[DFT-PBEsol] Ta₃V₂N₅ (P6̄m2, no. 187), C incorporated on the N sublattice (site 1 of 3), 1 in 20: substitution energy = 1.96 eV
[DFT-PBEsol] SrHfPt (P4/nmm), Sc substituting for Hf, 1 in 8: substitution energy = -0.24 eV